1. InGaAl4As6 (space group Cm): PET-OMAD-S (machine-learned potential) formation energy referenced to the Imm2 phases of InAl2As3 and GaAl2As3 2.774 meV atom⁻¹